{"compound": "Ta2WMo", "space_group": "Fm-3m", "system": "Mn substituting for Mo, 1 in 8", "method": "optB88-vdW", "density of states within about 0.4 eV of the Fermi level [states/eV per atom]": 0.703}